At the r2SCAN level, Zn2GaCr3Se8 (space group R-3m) (at 300 K) shows a phonon frequency at 50% of cumulative κ_lat (grain size 100 nm) of 58 cm^-1 and a phonon frequency at 90% of cumulative κ_lat (grain size 100 nm) of 147 cm^-1.
According to r²SCAN+U+rVV10, NiCsCl3 (space group #194) (300 K) has a phonon frequency at 50% of cumulative κ_lat (grain size 100 nm) of 82 cm^-1 and a phonon frequency at 90% of cumulative κ_lat (grain size 100 nm) of 176 cm^-1.
According to r²SCAN+U, MoSnScO6 (space group #102) (300 K) has a phonon frequency at 50% of cumulative κ_lat (grain size 100 nm) of 105 cm^-1 and a phonon frequency at 90% of cumulative κ_lat (grain size 100 nm) of 251 cm^-1.
According to r²SCAN+rVV10, Al5AgTe8 (space group #111) (600 K) has a phonon frequency at 50% of cumulative κ_lat (grain size 100 nm) of 41 cm^-1 and a phonon frequency at 90% of cumulative κ_lat (grain size 100 nm) of 89 cm^-1.
According to r²SCAN+U, IrCrF6 (space group #148) (300 K) has a phonon frequency at 50% of cumulative κ_lat (grain size 100 nm) of 82 cm^-1 and a phonon frequency at 90% of cumulative κ_lat (grain size 100 nm) of 200 cm^-1.
According to r²SCAN+U, BaYCuCoO5 (space group P4mm) (at 600 K) has a phonon frequency at 50% of cumulative κ_lat (grain size 100 nm) of 93 cm^-1 and a phonon frequency at 90% of cumulative κ_lat (grain size 100 nm) of 414 cm^-1.
According to r2SCAN, SnNiTh (space group #216) (300 K) has a phonon frequency at 50% of cumulative κ_lat (grain size 100 nm) of 71 cm^-1 and a phonon frequency at 90% of cumulative κ_lat (grain size 100 nm) of 109 cm^-1.
At the r²SCAN+rVV10 level, ZrLa2Se5 (space group #62) (600 K) shows a phonon frequency at 50% of cumulative κ_lat (grain size 100 nm) of 47 cm^-1 and a phonon frequency at 90% of cumulative κ_lat (grain size 100 nm) of 131 cm^-1.
According to r2SCAN, Zn3BeO4 (space group I-42m) (at 300 K) has a phonon frequency at 50% of cumulative κ_lat (grain size 100 nm) of 95 cm^-1 and a phonon frequency at 90% of cumulative κ_lat (grain size 100 nm) of 183 cm^-1.
According to r²SCAN+U, FeCuF6 (space group #148) (300 K) has a phonon frequency at 50% of cumulative κ_lat (grain size 100 nm) of 97 cm^-1 and a phonon frequency at 90% of cumulative κ_lat (grain size 100 nm) of 307 cm^-1.
At the r2SCAN level, LuY7O12 (space group I212121) (at 600 K) shows a phonon frequency at 50% of cumulative κ_lat (grain size 100 nm) of 67 cm^-1 and a phonon frequency at 90% of cumulative κ_lat (grain size 100 nm) of 161 cm^-1.
At the r²SCAN+rVV10 level, PdRb2Te2 (space group #71) (300 K) shows a phonon frequency at 50% of cumulative κ_lat (grain size 100 nm) of 36 cm^-1 and a phonon frequency at 90% of cumulative κ_lat (grain size 100 nm) of 73 cm^-1.
According to r2SCAN, MgVO5As (space group #19) (300 K) has a phonon frequency at 50% of cumulative κ_lat (grain size 100 nm) of 72 cm^-1 and a phonon frequency at 90% of cumulative κ_lat (grain size 100 nm) of 311 cm^-1.
According to r2SCAN, sodalite-type Al3Li4Si3O12Cl (600 K) has a phonon frequency at 50% of cumulative κ_lat (grain size 100 nm) of 72 cm^-1 and a phonon frequency at 90% of cumulative κ_lat (grain size 100 nm) of 240 cm^-1.
At the r²SCAN+U level, MnVP2O8F2 (space group #2) (300 K) shows a phonon frequency at 50% of cumulative κ_lat (grain size 100 nm) of 95 cm^-1 and a phonon frequency at 90% of cumulative κ_lat (grain size 100 nm) of 357 cm^-1.
According to r²SCAN+U, NiSiO3 (space group #15) (300 K) has a phonon frequency at 50% of cumulative κ_lat (grain size 100 nm) of 109 cm^-1 and a phonon frequency at 90% of cumulative κ_lat (grain size 100 nm) of 329 cm^-1.
According to r2SCAN, Ti2Sn3O10 (space group Cmm2) (at 600 K) has a phonon frequency at 50% of cumulative κ_lat (grain size 100 nm) of 108 cm^-1 and a phonon frequency at 90% of cumulative κ_lat (grain size 100 nm) of 284 cm^-1.
At the r²SCAN+rVV10 level, In2BiSe4 (space group #126) (600 K) shows a phonon frequency at 50% of cumulative κ_lat (grain size 100 nm) of 29 cm^-1 and a phonon frequency at 90% of cumulative κ_lat (grain size 100 nm) of 96 cm^-1.
According to r2SCAN, CrAsSe (space group #198) (300 K) has a phonon frequency at 50% of cumulative κ_lat (grain size 100 nm) of 85 cm^-1 and a phonon frequency at 90% of cumulative κ_lat (grain size 100 nm) of 151 cm^-1.
According to r2SCAN, IrGaYO6 (space group #163) (300 K) has a phonon frequency at 50% of cumulative κ_lat (grain size 100 nm) of 75 cm^-1 and a phonon frequency at 90% of cumulative κ_lat (grain size 100 nm) of 171 cm^-1.
At the r2SCAN level, RuZnLaSrO6 (space group #7) (600 K) shows a phonon frequency at 50% of cumulative κ_lat (grain size 100 nm) of 59 cm^-1 and a phonon frequency at 90% of cumulative κ_lat (grain size 100 nm) of 242 cm^-1.
According to r2SCAN, Sc2Ba3O5S (space group #123) (600 K) has a phonon frequency at 50% of cumulative κ_lat (grain size 100 nm) of 111 cm^-1 and a phonon frequency at 90% of cumulative κ_lat (grain size 100 nm) of 381 cm^-1.
At the r2SCAN level, Sn2Ni2NbSc (space group #160) (300 K) shows a phonon frequency at 50% of cumulative κ_lat (grain size 100 nm) of 87 cm^-1 and a phonon frequency at 90% of cumulative κ_lat (grain size 100 nm) of 165 cm^-1.
At the r2SCAN level, SmPS4 (space group #142) (300 K) shows a phonon frequency at 50% of cumulative κ_lat (grain size 100 nm) of 37 cm^-1 and a phonon frequency at 90% of cumulative κ_lat (grain size 100 nm) of 81 cm^-1.
According to r2SCAN, Ta7GdO19 (space group #188) (300 K) has a phonon frequency at 50% of cumulative κ_lat (grain size 100 nm) of 71 cm^-1 and a phonon frequency at 90% of cumulative κ_lat (grain size 100 nm) of 268 cm^-1.
According to r²SCAN+rVV10, ZnCdTeSe (space group #24) (300 K) has a phonon frequency at 50% of cumulative κ_lat (grain size 100 nm) of 37 cm^-1 and a phonon frequency at 90% of cumulative κ_lat (grain size 100 nm) of 98 cm^-1.
According to r2SCAN, VLa4OSe6 (space group #186) (600 K) has a phonon frequency at 50% of cumulative κ_lat (grain size 100 nm) of 55 cm^-1 and a phonon frequency at 90% of cumulative κ_lat (grain size 100 nm) of 142 cm^-1.
At the r2SCAN level, KScSeS (space group R3m) (at 600 K) shows a phonon frequency at 50% of cumulative κ_lat (grain size 100 nm) of 82 cm^-1 and a phonon frequency at 90% of cumulative κ_lat (grain size 100 nm) of 180 cm^-1.
According to r²SCAN+rVV10, GaAgTe2 (space group #160) (300 K) has a phonon frequency at 50% of cumulative κ_lat (grain size 100 nm) of 44 cm^-1 and a phonon frequency at 90% of cumulative κ_lat (grain size 100 nm) of 87 cm^-1.
At the r2SCAN level, ZnLuPO (space group #166) (600 K) shows a phonon frequency at 50% of cumulative κ_lat (grain size 100 nm) of 69 cm^-1 and a phonon frequency at 90% of cumulative κ_lat (grain size 100 nm) of 140 cm^-1.
At the r2SCAN level, YbBaSi4N7 (space group #186) (300 K) shows a phonon frequency at 50% of cumulative κ_lat (grain size 100 nm) of 86 cm^-1 and a phonon frequency at 90% of cumulative κ_lat (grain size 100 nm) of 362 cm^-1.
According to r²SCAN+U, Sr3CaMn2O8 (space group P4mm) (at 300 K) has a phonon frequency at 50% of cumulative κ_lat (grain size 100 nm) of 93 cm^-1 and a phonon frequency at 90% of cumulative κ_lat (grain size 100 nm) of 408 cm^-1.